SevenNet-0+D3(BJ) (machine-learned potential) predicts that a neutral S vacancy in W2SSe3 (space group P3m1) (24-atom cell, from the pure elements) has an energy of formation of 3.6 eV. HSE06@PBE predicts that orthorhombic SiGe(010) surface (space group #25) (slab thickness 5.9 Å, H-passivated) has an ionisation energy of 5.1 eV. MACE-MPA-0 (machine-learned potential) predicts that a neutral vacant Ti site (next to 6 N) in trigonal Ti2NbCN2 (space group #156) (24-atom supercell, elemental reference states) has an energy of formation of 3.6 eV. PET-OMAD-S (machine-learned potential) predicts that monoclinic HfTiSi4 (space group #13) has a softest optical mode frequency at q = 0 (negative if unstable) of 85.86 cm^-1.